Computed values

Formula & Symmetry & Case & Functional & Computed bandgap [eV] & experiment \\
\hline
L21 Fe$_2$GaV & - & (001) in-plane biaxial strain of -0.75% & MN15-L & 0.17 & - \\
zinc indium selenide (ZnIn$_2$Se$_4$) & P$\bar{4}$2m, tetragonal & - & mBJ & 1.89 & ZnIn2Se4 (defect chalcopyrite, I-4): band gap = 1.82 eV (298 K) \\
Hf$_2$Cr$_3$Mn & R$\bar{3}$m, rhombohedral & - & r2SCAN+rVV10 & 0.00 & - \\
CaMgTl2Cl6 & R-3 & - & DFT-r2SCAN & 4.80 & - \\
LaSi$_3$ & Pmmn, orthorhombic & - & HSE12s & 0.00 & - \\
Hf$_2$SnPtSe$_8$ & P2/m, monoclinic & uniaxially strained by +2.4% along [100], zero transverse strain & HSE06+D3(BJ) & 0.00 & - \\
Sb$_2$Te$_5$ & Fdd2, orthorhombic & - & PBE0-1/3 & 2.00 & - \\
Rh$_4$IrPtCu$_6$ & Cm, monoclinic & - & r2SCAN+SOC & 0.00 & - \\
CuPt-ordered InGaP$_2$ & - & - & DD-RSH-CAM & 1.46 & band gap = 1.85 eV (CuPt-ordered, 298 K, ordered alloy, smallest gap observed) \\
Sc2Se2Te & Immm & +1% biaxial strain in the (100) plane & HSE12 & 1.72 & - \\
SrZrN2 & P4/nmm & on the lattice of SrTiN2 & HSEsol & 1.98 & - \\
BaSrAu4Ag2Zn4 & C2/m & at 6 GPa & DFT (LDA) & 0.00 & - \\